Calculated properties

rhombohedral TiHfN2 [No. 166], carbon substitutional on nitrogen, site fraction 1/14 | r2SCAN | density of states within about 0.4 eV of the Fermi level 0.377 states/eV per atom
NbMo2RuN4 [P3m1] | AM05 | density of states within about 0.4 eV of the Fermi level 0.500 states/eV per atom